At the DFT-r2SCAN level, TiPtAuLi (I-4m2) (on the lattice of TiPtAuCu) shows a mean distance to the nearest neighbour of 2.744 Å and a mean distance from the Li site to its 12 nearest neighbours of 2.755 Å.